compound & case & method & remark & result \\
\hline
near-interface Sn_Zn plus H in an a-Al$_{2}$O$_{3}$/a-InGaZn$_{4}$O$_{7}$ stack & d$_{int}$ = 6.8 Å (in a-InGaZn$_{4}$O$_{7}$, from interface #1) & hybrid DFT (HSE06) & one site in one model & net spin polarization N↑ − N↓ in charge state +2 1 Bohr magnetons; highest Hirshfeld atomic spin density, on Sn, q = +2 0.35 Bohr magnetons \\
interstitial O near the interface of amorphous HfO2 on amorphous SiO2 & 0.3 Å into the amorphous HfO2 from interface 2, bonded to 2 O at charge +2, bonded to 1 Hf + 1 Si at charge -2 & hybrid DFT (HSE06) & one site in one model & net spin polarization N↑ − N↓ in charge state +2 0.00 Bohr magnetons; shortest bond length of the O atom, to O, charge state +2 1.394 Å; IAO charge of the O atom, charge state +2 0.00 e \\